DFT results

## monoclinic Ba2SrAu2Zn2As4 (space group C2/m)
PBEsol results
E_mix (ref. Ba3Au2Zn2As4 and Sr3Au2Zn2As4, both P-3m1): 4.741 meV atom⁻¹

## Mg5Au6Ga (space group C2/m)
LDA results
remark: doubtful
average DOS within approximately ±0.4 eV of the Fermi level: 0.318 states/eV per atom

## orthorhombic Mg5Sb (space group Cmmm)
PBEsol results
atomic volume: 22.5 Å^3/atom

## monoclinic HAlSeO5 (space group C2/c)
PBEsol results
bulk modulus K: 76 GPa